Calculated properties

| Compound | Case | Functional | Remark | Result |
|---|---|---|---|---|
| unsupported (011) nanosheet comprising 16 cationic layers of m-HfO$_2$ (P21/c) | bare | one-shot HSE06 on r2SCAN+rVV10 orbitals and geometries | not checked against measurements; the k-mesh can miss a band edge | electron affinity (from the bulk band edge, mean of both faces) 1.33 eV |
| slab model of the orthorhombic Pca21 Hf$_{0.5}$Zr$_{0.5}$O$_2$ (100) surface (free-standing, 12 cation layers) | polar axis c, Hf and Zr in alternate planes, bare | one-shot HSE06 on r2SCAN+rVV10 orbitals and geometries | not checked against measurements; the k-mesh can miss a band edge | electron affinity (from the bulk band edge, polarization's positive face) 2.72 eV; electron affinity (from the bulk band edge, polarization's negative face) 3.18 eV |
| Pbcn ZrO$_2$ (001) slab in vacuum (6 cation layers) | indexed on a 5.0 × 5.6 × 5.2 Å cell, with 1 H2O taken up on each face per 28 Å² cell | one-shot HSE06 on r2SCAN+rVV10 orbitals and geometries | not checked against measurements; the Pbcn crystal isn't quite a minimum; it may have no barrier to the lower form; sensitive to the arrangement of H; only metastable; the k-mesh can miss a band edge | electron affinity (from the bulk band edge, mean of both faces) 1.24 eV |